{"compound": "C4H5NO4S", "space_group": "#2", "method": "rVV10", "harmonic average of the effective mass of holes over crystal directions [m₀]": 4.326}
{"compound": "W6Si3C2N", "space_group": "#3", "system": "(001) plane strained biaxially by +1%", "method": "DFT-PBEsol", "near-Fermi-level density of states (DOS, window half-width ≈ 0.4 eV) [states/eV per atom]": 0.467, "energy relative to the unstrained structure [meV/atom]": 3.452, "mean in-plane stress (negative in compression) [GPa]": 4.149}
{"compound": "YNiAlGa", "space_group": "#36", "method": "hybrid DFT (HSE06)", "calculated E_g [eV]": 0.00}
{"compound": "C18H15ClF3NO", "space_group": "#1", "method": "DFT (LDA)", "calculated direct band gap [eV]": 3.376}
{"compound": "Ni3AgCuGa3", "space_group": "#25", "system": "at a pressure of 4 GPa", "method": "DFT (LDA)", "near-Fermi-level density of states (DOS, window half-width ≈ 0.2 eV) [states/eV per atom]": 0.475}
{"compound": "GaVO4", "space_group": "C2/m", "method": "DFT (r2SCAN)", "heat of formation [eV/atom]": -2.34}
{"compound": "Cs2SiS3", "space_group": "#12", "system": "under uniaxial strain of +3% in the [100] direction", "method": "hybrid DFT (HSE06)", "calculated E_g [eV]": 4.04}
{"compound": "Ag8Sn", "space_group": "#139", "method": "PET-OMat-S (machine-learned potential)", "remark": "without LO-TO splitting", "highest-frequency Γ mode without LO–TO splitting [cm^-1]": 134}
{"compound": "TiZn2Al5", "space_group": "#12", "system": "biaxially strained by +2% in the (010) plane, cell otherwise fixed", "method": "optPBE-vdW", "near-Fermi-level density of states (DOS, window half-width ≈ 0.2 eV) [states/eV per atom]": 0.333}
{"compound": "Sr2Pd3AuBi4", "space_group": "P-4m2", "method": "DFT (LDA)", "near-Fermi-level density of states (DOS, window half-width ≈ 0.2 eV) [states/eV per atom]": 0.427}
{"compound": "CuGe", "space_group": "#198", "method": "hybrid DFT (HSE06)", "remark": "doubtful: it includes the strain energy of another functional's geometry", "heat of formation [eV/atom]": 0.23}
{"compound": "Ru3CuCo3", "space_group": "#160", "method": "DFT (r2SCAN)", "near-Fermi-level density of states (DOS, window half-width ≈ 0.2 eV) [states/eV per atom]": 0.961, "spin polarization near the Fermi level [%]": 1.78, "max. atomic spin moment m_s [μB]": 2.039}